Calculated properties

hcp manganese metal (external pressure of 6 GPa) was studied in PET-OMat-S (machine-learned potential), where its relative enthalpy ΔH vs. the body-centered cubic structure equals -82.32 meV atom⁻¹.